First-principles data

DSH gives antiperovskite BiMg3N a calculated Eg^dir of 1.245 eV.

v2-sregTM gives Cd3MgSe3Te (P3m1) an effective mass of electrons of 0.12 mₑ.

DFT-PBEsol gives AsPdTi (P-62m) a mean atomic volume of 15 Å³ per atom.

OFR2 predicts that CrGa2 (P6/mmm) has a mean atomic volume of 15 Å³ per atom.

WC predicts that N2VZr (P-6) has a D(E) averaged from about 0.4 eV below to about 0.4 eV above EF of 0.471 states/eV per atom.

DFT-HSE06 gives AlMo5PtRu (Pmm2) a ΔEf of -0.2 eV atom⁻¹.

vdW-DF-C09 predicts that AlCuNiTi (F-43m) has a ΔEf of -0.5 eV atom⁻¹.

rVV10 gives CdFO2Sb (P21/m) (under biaxial strain of +1% in the (100) plane) an elastic strain energy of 1.212 meV per atom and an average in-plane stress (tensile positive) of 1.205 GPa.

PET-MAD-S 1.6 (machine-learned potential) gives AgAu2Cu5 (Cmmm) a mean atomic volume of 14 Å³ per atom.

DFT (LDA) gives GaScSr (P4/nmm) a D(E) averaged from about 0.2 eV below to about 0.2 eV above EF of 0.504 states/eV per atom.

DFT-PBEsol gives Ga2In5Sb7 (I-4m2) a lowest q = 0 optical phonon frequency ν_opt (minus sign if imaginary) of 27.70 cm⁻¹.

DFT (LDA) gives F6GeLiRb (P312) (remark: doubtful) a reciprocal of the direction-averaged inverse hole effective mass of 7.894 mₑ.

DFT-r2SCAN predicts that TiSn2O6 (P-31m) has a mean atomic volume of 11 Å³ per atom.

DFT (LDA) predicts that L12 MnPd3 (Pm-3m) (remark: doubtful: it includes the strain energy of another functional's geometry) has a ΔEf of -0.1 eV atom⁻¹.

PBEsol+D3 predicts that CsRb2BiF6 (R3) has a mean atomic volume of 21 Å³ per atom.

PET-MAD-S 1.6 (machine-learned potential) predicts that Ca2Ga2In (Immm) has a mean atomic volume of 25 Å³ per atom.